[DFT (r2SCAN)] CuGaTi2O6 (R3), palladium substitutional on copper, 1 in 4: total magnetization of the cell = 1.001 μB, highest spin moment of any atom = 0.838 μB
[DFT (r2SCAN)] Ga4Al2BP7 (R3m), cadmium substitutional on gallium (site 4 of 4), 1 in 16 (remark: doubtful: the moment doesn't fit the electron count, so bands are partly filled on this k-mesh): total magnetization of the cell = 0.556 μB, highest spin moment of any atom = 0.098 μB
[rVV10] In2Ga6Se7S (P3m1), As substituting for Se (site 3 of 7), 1 in 21 (remark: doubtful): total magnetization of the cell = 0.116 μB, highest spin moment of any atom = 0.026 μB
[DFT (r2SCAN)] MgZnMo2N4 (P-3m1), neutral missing nitrogen atom (next to 3 Mg and 3 Mo), 32-atom cell: total magnetization of the cell = 1 μB, highest spin moment of any atom = 0.261 μB
[DFT (r2SCAN)] GdPS (Pnma), bromine substitutional on sulfur (site 2 of 2), 1 in 16 (remark: doubtful): total magnetization of the cell = 112.1 μB, highest spin moment of any atom = 7.029 μB
[r²SCAN+rVV10] Zr3GeO8 (I-42m), Re substituting for Zr (4-fold site), 1 in 12: total magnetization of the cell = 1 μB, highest spin moment of any atom = 0.542 μB
[r²SCAN+D3(BJ)-ATM] Rb2CdCl2Br2 (I4/mmm), tellurium substitutional on bromine, 1 in 10: total magnetization of the cell = 1 μB, highest spin moment of any atom = 0.549 μB
[DFT (r2SCAN)] K4Cu2AsSb (Amm2), germanium substitutional on arsenic, 1 in 4: total magnetization of the cell = 1 μB, highest spin moment of any atom = 0.169 μB